DFT results

Within MACE-MPA-0 (machine-learned potential), HfTiO₂S₂ (space group Cmmm, No. 65) (P = 16 GPa) is found to have an atomic volume of 14.2 A^3/atom.